Within r²SCAN+rVV10, the Ga4SnSb2Te (110) surface (space group I-4) is found to have an E_surf of 0.69 J m⁻². the YNi2Ga5 (103) surface (space group Immm) (non-spin-polarized) was studied in DFT (PBEsol), where its E_surf equals 1.14 J m⁻².